compound	space group	case	theory	calculated bandgap [eV]
WMoN2	Pmc21	-3% biaxial strain in the (100) plane	PBE	0.00
ordered Ge0.5Si2.5N4	Pm	uniaxial [100] strain of -0.8%	HSE06@PBE	5.42